crystal, system, theory, remark, mean bond distance between the hydrogen atom and its first neighbours [Å], distance from H to its closest neighboring atom [Å], longest H nearest-neighbor bond length [Å], off-centre displacement of hydrogen [Å], average nearest-neighbor distance of the replaced atom in the undoped crystal [Å], direction-averaged linear strain of the lattice at zero stress [%]
"MgZnO2(Pmc21):H_O 3.12%, 1.3×10²¹ cm⁻³", "ordered alloy, periodic array of neutral dopants, site beside 2 Mg and 2 Zn, at the undoped r2SCAN lattice, site symmetry m", r2SCAN meta-GGA, "not checked against measurements; another form is close in energy, and other methods may prefer it", 2.094, 1.933, 2.293, 0.16, 1.977, 0.236